DFT (r2SCAN) gives NbCuSn (space group Pnma, #62) a Re(ε) at 633 nm of 5.0 and an imaginary dielectric function ε2(633 nm) of 21.